At the DFT (PBEsol) level, the point defect Te<sub>Sb</sub><sup>×</sup> in a sheet of BiSbSeTe<sub>2</sub> (20-atom cell) shows a geometric thickness (center to center of the outermost atoms) of 7.167 angstrom, a mean outward relaxation of the nearest neighbours around the defect of 0.101 angstrom and a maximum atomic displacement in the host lattice of 0.352 angstrom. According to DFT (PBE), the point defect V<sub>Pt</sub><sup>×</sup> in a sheet of platinum diselenide (PtSe<sub>2</sub>) (36-atom cell) has a geometric thickness (center to center of the outermost atoms) of 3.673 angstrom, a mean outward relaxation of the nearest neighbours around the defect of -0.093 angstrom and a maximum atomic displacement in the host lattice of 0.653 angstrom. At the DFT (PBE) level, a neutral Sn vacancy (next to 2 S and 4 Se) in a sheet of TaSn2S3Se3 (27-atom cell) shows a geometric thickness (center to center of the outermost atoms) of 3.438 angstrom, a mean outward relaxation of the nearest neighbours around the defect of 0.011 angstrom and a maximum atomic displacement in the host lattice of 0.415 angstrom. According to DFT (PBEsol), the point defect V<sub>Te</sub><sup>×</sup> in a sheet of gallium telluride (GaTe) (36-atom cell) has a geometric thickness (center to center of the outermost atoms) of 5.364 angstrom, a mean outward relaxation of the nearest neighbours around the defect of -0.359 angstrom and a maximum atomic displacement in the host lattice of 0.435 angstrom. At the r2SCAN meta-GGA level, the point defect Bi<sub>Se</sub> in a sheet of WSSe (14.3% Bi) shows a geometric thickness (center to center of the outermost atoms) of 3.727 angstrom, an average of the 3 shortest interatomic distances from the doping site of 2.883 angstrom and an areal strain based on area per atom of 0.173 %. At the DFT (PBEsol) level, the point defect Te<sub>Cl</sub> in a sheet of lead chloride (PbCl<sub>2</sub>) (4.17% Te) shows a geometric thickness (center to center of the outermost atoms) of 3.776 angstrom, an average of the 3 shortest interatomic distances from the doping site of 3.096 angstrom and an areal strain based on area per atom of -0.144 %. According to DFT (PBE), the point defect V<sub>Te</sub><sup>×</sup> (6-fold site) in a sheet of Sb<sub>4</sub>S<sub>3</sub>Te<sub>3</sub> (20-atom cell) has a geometric thickness (center to center of the outermost atoms) of 7.892 angstrom, a mean outward relaxation of the nearest neighbours around the defect of -0.119 angstrom and a maximum atomic displacement in the host lattice of 0.813 angstrom. According to DFT (PBEsol), the point defect Bi<sub>Sn</sub> in a sheet of SnPtSe<sub>4</sub> (16.7% Bi) has a geometric thickness (center to center of the outermost atoms) of 3.094 angstrom, an average of the 6 shortest interatomic distances from the doping site of 2.824 angstrom and an areal strain based on area per atom of 0.639 %.